SrGe$_3$Cl$_8$ (Cm, monoclinic) by r2SCAN + spin-orbit coupling => hole-band spin splitting 5 meV, spin splitting of the conduction band 14 meV, SOC-induced spin-splitting parameter α (conduction band) 0.33 eV Å
C$_{10}$H$_{13}$AgO$_2$S$_2$ (P$\bar{1}$, triclinic) by r2SCAN + spin-orbit coupling => hole-band spin splitting 0.00 meV, valence-band spin-splitting coefficient α 0.00 eV Å, spin splitting of the conduction band 0.00 meV, SOC-induced spin-splitting parameter α (conduction band) 0.00 eV Å
Fr2BiCuBr6 (Fm-3m) by r2SCAN + spin-orbit coupling => hole-band spin splitting 0.00 meV, valence-band spin-splitting coefficient α 0.00 eV Å, spin splitting of the conduction band 0.00 meV, SOC-induced spin-splitting parameter α (conduction band) 0.00 eV Å
Ac$_2$GeBr$_2$ (R$\bar{3}$m, rhombohedral) by r2SCAN + spin-orbit coupling => hole-band spin splitting 0.00 meV, valence-band spin-splitting coefficient α 0.00 eV Å, spin splitting of the conduction band 0.00 meV, SOC-induced spin-splitting parameter α (conduction band) 0.00 eV Å
KScIn$_2$Br$_6$ (R$\bar{3}$, rhombohedral) by r2SCAN + spin-orbit coupling => hole-band spin splitting 0.00 meV, valence-band spin-splitting coefficient α 0.00 eV Å, spin splitting of the conduction band 0.00 meV, SOC-induced spin-splitting parameter α (conduction band) 0.00 eV Å
Os(NH$_3$)$_4$(NO)Cl$_3$ (I4mm, tetragonal) by r2SCAN + spin-orbit coupling => hole-band spin splitting 0.00 meV, spin splitting of the conduction band 26 meV, SOC-induced spin-splitting parameter α (conduction band) 0.12 eV Å
Fr$_2$SeF$_6$ (P$\bar{3}$m1, trigonal) by r2SCAN + spin-orbit coupling => hole-band spin splitting 0.00 meV, valence-band spin-splitting coefficient α 0.00 eV Å, spin splitting of the conduction band 0.00 meV, SOC-induced spin-splitting parameter α (conduction band) 0.00 eV Å
MgHgSnS$_4$ (Imma, orthorhombic) by r2SCAN + spin-orbit coupling => hole-band spin splitting 0.00 meV, valence-band spin-splitting coefficient α 0.00 eV Å, spin splitting of the conduction band 0.00 meV, SOC-induced spin-splitting parameter α (conduction band) 0.00 eV Å
In$_2$GeS$_4$ (Pnma, orthorhombic) by r2SCAN + spin-orbit coupling => hole-band spin splitting 0.00 meV, valence-band spin-splitting coefficient α 0.00 eV Å, spin splitting of the conduction band 0.00 meV, SOC-induced spin-splitting parameter α (conduction band) 0.00 eV Å
Ba$_2$ZnSi$_2$S$_7$ (C2/c, monoclinic) by r2SCAN + spin-orbit coupling => hole-band spin splitting 0.00 meV, valence-band spin-splitting coefficient α 0.00 eV Å, spin splitting of the conduction band 0.00 meV, SOC-induced spin-splitting parameter α (conduction band) 0.00 eV Å
RbOCN (Ima2) by r2SCAN + spin-orbit coupling => hole-band spin splitting 0.00 meV, spin splitting of the conduction band 0.00 meV
scheelite-type PbWO4 (I41/a) by r2SCAN + spin-orbit coupling => hole-band spin splitting 0.00 meV, valence-band spin-splitting coefficient α 0.00 eV Å, spin splitting of the conduction band 0.00 meV, SOC-induced spin-splitting parameter α (conduction band) 0.00 eV Å